An O atom (bonded to 2 In and 1 Ga; to 3 In and 1 Ga without the defect; 3.22 Å from the defect) at an O vacancy (charge +2; the missing O was bonded to 2 In and 1 Ga; nearest metals Ga at 2.3 Å, In at 2.5 Å, In at 2.6 Å, Zn at 2.9 Å and In at 3.1 Å) in amorphous In-Ga-Zn-O (In:Ga:Zn = 3:2:1) was studied in DFT-r2SCAN (remark: not checked against measurements; a learned potential made the glass; without the cell's charged background, about 0.2 eV higher per unit of positive charge; with the core hole its sign may differ), where its ΔEB(O 1s, initial state) with respect to the pristine-film O average equals 0.03 eV and its initial-state O 1s core-level binding energy shift relative to the same atom in the defect-free structure equals -0.27 eV. Zr migration by the vacancy mechanism in MoN (space group Pnma) (on Mo's site, paired with a vacancy of Mo, axes b < c < a) was studied in DFT-r2SCAN (remark: not checked against measurements; the perfect host can distort, which makes this less sure; a structure wasn't relaxed in its final electronic state; activation energies built on it missed their lab check), where its migration barrier Em (∥ [010]) equals 3.19 eV, its upper limit of the migration energy within the (100) plane equals 3.31 eV, its upper bound on the 3D migration barrier equals 3.37 eV and its highest saddle-point energy for solute jumps, relative to the most stable solute–vacancy pair equals 2.64 eV. The etch step (*Si)3Si(CH3) + HF(g) + HF(g) → (*Si)3SiF + CH4(g) + HF(g) (HF replacing CH3, with a second HF as the proton's relay) on (111)-oriented Si with 100% of its top-layer atoms carrying one CH3 apiece (in-plane cell area of 1.15 nm²) was studied in r2SCAN+rVV10 (remark: its k-points omit Γ, so the gap may be too wide), where its bottom of the slab's unoccupied states relative to vacuum at the end of the step, with any evolved gas removed equals -2.92 eV. O_{As} in aluminum arsenide (AlAs) (M_tot = 0 μ_B at q = +1, M_tot = 1 μ_B at q = 0) was studied in DFT-HSE06 (remark: such barriers missed their lab check, and real ones can be far lower), where its classical barrier for hole capture at charge state 0 (configuration-coordinate diagram) equals 0.56 eV and its ΔEb for h⁺ capture (Marcus), initial charge state 0 equals 0.52 eV. Within PBEsol ΔSCF on r2SCAN+rVV10 geometries, a surface O atom (bonded to H and 2 Zn; donating an H bond to O; 0.2 Å above the adsorbate-free surface's top heavy atom) beside intact adsorbed H2S on hydroxylated (0001) surface of wurtzite ZnO with 5.6 bridging OH groups per nm² (0.92 nm⁻² coverage) (remark: its lab check passed, but had no case like this; the slab has an unscreened polarization field; the slab's own field lowers the top's lines by roughly 0.2 eV against the substrate's; at best metastable, as a reacted form is lower; a bond of the surface opens) is found to have an O 1s BE (vs. E_vac of the adsorbate-free surface, one-point calibration to experiment) of 533.55 eV and a ΔBE(O 1s) vs. the substrate peak of 0.03 eV. Within B2GP-PLYP-D3(BJ)//ωB97X-D3(BJ), the gas-phase dissociation Ti(SiMe3)(OMe)3 → Ti(SiMe3)(OMe)2 + OCH3 (remark: not checked against measurements) is found to have a bond dissociation energy at 0 K of 4.67 eV. I transfer to the surface (MoI4* → MoI3* + I*) on the Si-terminated (112) slab of tetragonal MoSi2 with a preadsorbed Cl layer of 8.1 atoms nm⁻² (A = 1.24 nm²) was studied in harmonic transition-state theory on RPBE//rev-vdW-DF2 (remark: the layer has a lower arrangement that the search missed; the surface itself rearranges; the layer rearranges into a higher form than its reference, and a lower one may exist; may include a further rebuilding of the surface; no saddle, and the path may rise further; may be too fast, as any rise to the separated fragments isn't counted), where its log10(reaction probability per collision from the gas) at 300 °C, site blocking by the layer ignored equals -36.2. A C atom (in C4H10Al; bonded to 2 H, C and Al; one of 2 alike) of reacted AlEt3 (split into C4H10AlCl (with Cl from the slab, with no bond to the surface) and C2H5 (on Si)) on Si0.5Ge0.5(100)-(2×1), with one Cl on each dimer atom (coverage 0.82 per nm²) was studied in r2SCAN on r2SCAN+rVV10 geometries (remark: one random arrangement of the alloy; other products may be lower), where its Bader charge on C in the ground state equals -0.67 e, its atoms-in-molecules (AIM) charge on C with the core vacancy present and its charge counted equals -1.35 e and its gain in QTAIM electron population of the adsorbate due to the core hole (exaggerates the charge transfer) equals 0.14. Cd_{C} in 4H-silicon carbide (4H, C(h) site, neutral charge state, 2 unpaired electrons, defect concentration 1×10²⁰ cm⁻³, directionally averaged) was studied in PBEsol (partly with r2SCAN force constants) + T-matrix and Boltzmann transport (remark: the same calculation in r2SCAN missed its lab check; leaves out scattering by the defect's spin or reorientation; from a small supercell, whose images affect the defect strongly), where its κph at T = 200 K equals 153 W/(m K), its κph at T = 400 K equals 93.2 W/(m K) and its κph at T = 600 K equals 71.1 W/(m K). An As atom (bonded to 1 H at 1.51 Å, 1 Al at 2.45 Å, 1 Ga at 2.53 Å and 1 In at 2.66 Å; bonded to the added H; 1.4 Å into the In0.5Ga0.5As from the interface) at a regular As-As bond with added 2 H (charge +2; 1.1 Å into the In0.5Ga0.5As from the interface) in a stack of Al2O3 on In0.5Ga0.5As(001) (As-term.) was studied in r2SCAN ΔSCF on HSE06 geometries (remark: atoms' shifts narrowly missed their lab check; one small model of the interface; the alloy is an ordered stand-in; atoms move off their sites), where its As 3d binding energy shift with respect to the same atom without the defect equals 0.81 eV. Within rev-vdW-DF2 on r2SCAN+rVV10 geometries, one HF molecule in BSG (Si30B8O72, B:Si = 4:15) (at one cell's bottleneck, in a ring of 8 Si, 2 B and 10 O atoms, centred 2.1 Å from the nearest atom of the undisturbed glass, closest contact H to O 1.46 Å) (remark: not checked against measurements; the glass is a bond-switching model) is found to have an activation energy for permeation, from the gas phase to the top of the easiest path through the glass of 0.32 eV and a percolation barrier for diffusion through the glass, measured from the deepest site of 0.76 eV. Within binary-encounter-Bethe (BEB) theory on Hartree-Fock orbitals with an ωB97M-V threshold, gaseous RhBr(CO)2 (name: bromodicarbonylrhodium) (remark: not checked against measurements) is found to have a total cross section for ionization by electron impact at 10 eV of 0.0831 Å² and a total cross section for ionization by electron impact at 12 eV of 0.922 Å². the surface reaction SiH4* → SiH3* + H* on silicon-terminated Mo3Si(110) precovered with 3.7 N(CH3)2/nm² (A = 1.35 nm²) was studied in RPBE//rev-vdW-DF2 (remark: not checked against measurements; the layer rearranges into a higher form than its reference, and a lower one may exist; the search may have missed a lower arrangement of the layer), where its reaction energy relative to isolated adsorbed species, without coadsorbate interactions equals 0.63 eV. Within rev-vdW-DF2, an ordered monolayer of the carboxylic acid C7HF5O2 (R-COOH → RCOO* + H*, R = pentafluorophenyl, H* on a surface anion) on clean rutile SnO2(110) (surface density 3.11 molecules per nm², 2 in each cell) (remark: not checked against measurements; sensitive to the slab's thickness) is found to have a grafting energy per molecule from the vapour onto the ungrafted surface (favourable when negative) of -2.68 eV and a ΔE_rxn per unit area (vs uncoated surface + gas, negative if exothermic) of -8.3 eV/nm². the gas-phase dissociative ionization e⁻ + SiMe3(OtBu) → SiMe3⁺ + OtBu + 2 e⁻ was studied in CCSD(T)//ωB97X-D3(BJ) (remark: not checked against measurements), where its reaction threshold energy from thermochemistry at 0 K equals 11.41 eV. Pt_{B} in cubic boron nitride was studied in DD-RSH-CAM, where its nearest-neighbour Pt–N distance, charge state -3 equals 1.95 Å and its Δr(Pt) from the lattice site, q = -3 equals 0.02 Å. Within r2SCAN ΔSCF, a Zn atom (with a share of the trapped electrons; neighbours O at 1.90, 2.07 and 2.13 Å; nearest metal In at 2.56 Å; 3.78 Å from the defect) at interstitial H (charge -1; as a hydroxyl; nearest metals Zn at 2.5 Å, Zn at 2.7 Å, In at 2.7 Å, In at 3.0 Å and In at 3.0 Å) in amorphous oxide of In and Zn in the atomic ratio 2:1 (remark: not checked against measurements; a learned potential made the glass; the structure isn't a minimum in HSE06; it may ionize in a larger cell; metals trap two of the electrons, and in HSE06 such forms are almost never as stable as charge +1; includes a lasting rearrangement of the glass; without the cell's charged background, about 0.2 eV higher per unit of positive charge) is found to have a core-electron binding energy shift ΔCEBE of Zn 2p from the Zn mean in the defect-free film of -0.06 eV. Within HSE06 on r2SCAN geometries, an In atom (bonded to 6 O; 3.02 Å from the defect) at interstitial H (charge -1; as H on metal; nearest metals Ga at 1.6 Å, Ga at 2.9 Å, In at 2.9 Å, In at 3.0 Å and Ga at 3.2 Å) in amorphous In-Ga oxide (In:Ga = 3:1) (remark: such values missed their lab check, which had only other elements; a learned potential made the glass; usually not the lowest form at this charge) is found to have a ¹¹⁵In nuclear quadrupole coupling constant (C_Q) of 363 MHz. the surface reaction N2O(ads) → NO(ads) + N(ads) on Cp-covered Mo(110) (2.3 Cp nm⁻²) (A = 1.75 nm²) was studied in RPBE//rev-vdW-DF2 (remark: an adsorbed state may be short-lived; it may split as it lands), where its activation barrier relative to the adsorbed reactant equals 0.45 eV. Within DFT-HSE06, a nearest-neighbor F_{O}–Ga_{Zr} pair in monoclinic zirconium oxide (space group P2_1/c, monoclinic) (charge -1, spin 1/2, on the O site with 3 Zr at a mean 2.09 Å, about C1 symmetry, nucleus: F with 2 Zr at 2.09 to 2.21 Å, part of the defect, 2.43 Å from the atom with the most spin) (remark: this charge is never the stable one) is found to have a Voronoi spin population of the atom of 0.046 electrons, an integrated s spin density inside the atomic PAW sphere of 0.004 electrons and a p-projected spin magnetization within the atom's PAW sphere of 0.013 electrons. Within r2SCAN ΔSCF on HSE06 geometries, an O atom (bonded to 3 Si at 1.82 to 1.90 Å; 2.6 Å from the defect's centre; 0.4 Å into the 4H-SiC from the interface at the C face (000-1) of 4H-SiC) at a Si vacancy (charge +2; 1.4 Å into the 4H-SiC from the interface at the C face (000-1) of 4H-SiC) in a stack of 4H-SiC with SiO2 films on its polar faces (remark: atoms' shifts narrowly missed their lab check; one small model of the interface; atoms move off their sites; includes this model's interface dipole) is found to have an O 1s core-electron binding energy shift (ΔCEBE), zeroed at the interior average of the amorphous SiO2 film without the defect of 2.00 eV. Within LAK on r2SCAN geometries, Hg-doped GaAs (F-43m, 6.9×10²⁰ cm⁻³, 3.12% of Ga sites substituted) (neutral dopants arranged periodically, fixed undoped r2SCAN cell, without spin-orbit interaction) (remark: not checked against measurements) is found to have a ΔE on doping of the lowest split VBM level of -0.601 eV, a spectral weight (SW) of the lowest of the levels split from the top of the valence band of 12 %, an Ev(doped) − Ev(undoped) for the second-lowest sublevel of the split edge of 0.172 eV and a weight of the second-lowest split VBM level in the spectral function of 86 %. a Ge dangling bond (backed by two Si and one Ge) near the interface of SiO2 on relaxed Si0.5Ge0.5(001) (1.4 Å into the Si0.5Ge0.5 from interface 1, total charge 0, reaction: Ge• + H2 → Ge-H + H) was studied in DFT-HSE06 (remark: one path at one site in one model; an end point may not be fully relaxed; this method missed its lab check), where its total-energy change from separated reactants to separated products equals 1.49 eV. NbN (space group Fm-3m) (under a constant hydrostatic pressure of 8 GPa, in shear on (110) along [1-10], other stresses relaxed, stress and strain counted from the hydrostatic state) was studied in DFT-r2SCAN (remark: in r2SCAN the structure is unstable, or nearly so, even before it's strained), where its shear-induced dilatation at 1.4% shear strain equals 0.0 %, its shear-induced dilatation at 3.5% shear strain equals 0.2 %, its shear-induced dilatation at 7% shear strain equals 0.8 %, its shear-induced dilatation at 10.5% shear strain equals 1.7 %, its shear-induced dilatation at 14% shear strain equals 2.9 % and its shear-induced dilatation at 17.5% shear strain equals 4.2 %.